Calculated properties

We ran HSE06 on Al substituting for Mg (Al(Mg)) in cubic ordered Mg0.75Hg0.25Te (P-43m, #215) and found that its (+1/0) donor level above the valence band is 1.96 eV and its (+1/0) donor level below the conduction band is 0.03 eV.